ZrLi2KCsS4 (P2) by PET-OMAD-S (machine-learned potential) (remark: doubtful: the cell is unstable against strain in DFT) => B_0 16 GPa
CuRb5SbAs (R3m), same cell size and shape as Cs5CuSbAs by optPBE-vdW => theoretical band-gap energy 0.2 eV
Ga4BP4Sb (R3m), at 12 GPa by DFT (PBEsol) => lowest optical phonon frequency at Γ (imaginary shown as negative) 26.74 cm^-1
TiCs2Se3 (Cmcm), same cell size and shape as Cs2ZrSe3 by HSE06 hybrid DFT (remark: without LO-TO splitting) => highest optical phonon frequency at Γ 359 cm^-1
PdTa2Si2 (Immm) by HSE06 hybrid DFT => mean density of states in a window of roughly ±0.2 eV centred on E_F 0.196 states/eV per atom, VRH shear modulus G 116.6 GPa, E_VRH 298.4 GPa, ν_VRH 0.280, longitudinal sound speed in the polycrystalline material 5.722 km/s, polycrystalline transverse sound velocity 3.164 km/s
Ag2K (Imma) by DFT (PBEsol) (remark: without LO-TO splitting) => highest optical phonon frequency at Γ 143 cm^-1
CuCo2Hf (P4/mmm) by PBEsol+DMFT => largest lasting magnetic moment of any d shell in the paramagnetic regime 0.335 μ_B, maximum equal-time d-shell moment 1.415 μ_B, mass enhancement m*/m 1.613
NiAs-type MgTe (P63/mmc) by HISS+SOC => theoretical band-gap energy 1.5 eV [observed: MgTe (phase not stated): band gap 3.49 eV]
ScHfB4 (P6/mmm), 1/1 superlattice by r2SCAN meta-GGA => mean density of states in a window of roughly ±0.4 eV centred on E_F 0.205 states/eV per atom, unscreened plasma energy averaged over polarisation directions 5.529 eV, intraband plasma energy for polarisation parallel to the basal plane 5.549 eV, ħω_p,c 5.489 eV, direction-averaged resistivity scaling figure of merit (ρ_0λ) 12.03 10⁻¹⁶ Ω m², bulk resistivity × MFP, basal plane 11.68 10⁻¹⁶ Ω m²
WV3S6Te2 (P3m1) by rVV10 => elastic tensor component C13 13.35 GPa, elastic tensor component C33 54.13 GPa, elastic tensor component C44 7.67 GPa, max. atomic spin moment m_s 0.829 μ_B, ν_VRH 0.282
K3NbSeTe3 (R3m) by r2SCAN meta-GGA (remark: without LO-TO splitting) => highest optical phonon frequency at Γ 315 cm^-1
Sb2Se2Te (R3m), +2.4% strain along [1-100], no Poisson relaxation by rVV10 => lowest optical phonon frequency at Γ (imaginary shown as negative) 36.77 cm^-1